Calculated properties

At the r2SCAN meta-GGA level, Al2Ba6O9 (space group I4/m) shows a cell volume per atom of 17.7 Å³ per atom.